Simulation summary

[LDA] TiSiC2 in P63mc, (10-10) surface, 11.2 Å film (remark: doubtful: it includes the strain energy of another functional's geometry): E_surf = 2.33 J m⁻²
[PBE] Mg6SiSnGe in Imm2, (100) surface, 9.2 Å film: E_surf = 0.66 J m⁻²
[PBE+D3] GeSi2C2Sn in P3m1, (11-20) surface, 7.1 Å film: E_surf = 1.04 J m⁻²
[PBE] As2In3P(11-20) surface in P3m1, t_film = 4.3 Å (remark: doubtful: it includes the strain energy of another functional's geometry): E_surf = 0.38 J m⁻²
[r²SCAN+rVV10] CdHgS2(11-20) surface in P3m1, t_film = 8.3 Å (remark: doubtful: it includes the strain energy of another functional's geometry): E_surf = 0.42 J m⁻²
[PBEsol] cubic BAs in F-43m, (110) surface, 20.4 Å film (remark: doubtful: it includes the strain energy of another functional's geometry): E_surf = 1.67 J m⁻²
[PBE] Hf2PbSi(100) surface in Pmn2_1, t_film = 7.9 Å: E_surf = 1.21 J m⁻²
[PBEsol] NaCl-type strontium monosulfide(001) surface, t_film = 17.9 Å: E_surf = 0.44 J m⁻²